DFT results

PrFe$_2$Si$_2$ (I4/mmm, #139) was studied in GGA-PBE (remark: 4f levels left out), where its calculated band gap equals 0.0 eV.